Crystal & Case & Theory & Remark & ΔE$_{pass}$ vs. gas-phase N$_{2}$ and O$_{2}$ molecules, negative if exothermic, E$_{F}$ at the mid-gap of a-InGa$_{3}$Zn$_{2}$O$_{8}$ [eV] \\
\hline
an O vacancy with 2 N in place of 2 O beside it near the interface of amorphous Al2O3 on amorphous InGa3Zn2O8 & 0.3 Å into the amorphous InGa3Zn2O8 from interface 1 & hybrid DFT (HSE06) & one site in one model; includes a wider rearrangement of the stack; a lower structure may be missing; involves a charge at which two N have bonded as N2 or its anion; the defect moves or rebonds away from this site; an unsure charge correction; not checked against measurements & 6.48 \\